Simulation summary

[PBEsol on HSE06 bands with spin–orbit coupling] Ga3AlN4 (space group P-43m): mean mobility of electrons over crystal directions at 300 K = 1269 cm² V⁻¹ s⁻¹, hole mobility at 300 K averaged over x, y and z = 52.05 cm² V⁻¹ s⁻¹ [lab value: Al0.25Ga0.75N (alloy, amorphous): electron mobility = 63.1 cm²/(V s) (film, 4.6e+10 carriers per cm³, Hall mobility, undoped, pulsed laser deposited)]
[PBEsol on HSE06 bands with spin–orbit coupling] CdMgSe2 (space group P3m1): mean mobility of electrons over crystal directions at 300 K = 392.0 cm² V⁻¹ s⁻¹, mobility of electrons within the basal plane at T = 300 K = 406.4 cm² V⁻¹ s⁻¹, 300 K electron mobility along the crystallographic c-axis = 363.1 cm² V⁻¹ s⁻¹, hole mobility at 300 K averaged over x, y and z = 32.71 cm² V⁻¹ s⁻¹, hole drift mobility μp (⊥ c, T = 300 K) = 43.22 cm² V⁻¹ s⁻¹, out-of-plane (c-axis) hole mobility at 300 K = 11.68 cm² V⁻¹ s⁻¹
[PBEsol on HSE06 bands with spin–orbit coupling] gallium antimonide (GaSb): mean mobility of electrons over crystal directions at 300 K = 34160 cm² V⁻¹ s⁻¹, hole mobility at 300 K averaged over x, y and z = 932.5 cm² V⁻¹ s⁻¹ [lab value: electron mobility = 0.5 m²/(V s) (300 K, pure), hole mobility = 1000 cm²/(V s) (zincblende, 300 K, intrinsic)]
[PBEsol on HSE06 bands with spin–orbit coupling] zinc-blende BP (space group F-43m): mean mobility of electrons over crystal directions at 300 K = 1398 cm² V⁻¹ s⁻¹, hole mobility at 300 K averaged over x, y and z = 1015 cm² V⁻¹ s⁻¹ [lab value: electron mobility = 120 cm²/(V s) (300 K, drift mobility, purest material), hole mobility = 500 cm²/(V s) (adamantine, 300 K, Hall mobility)]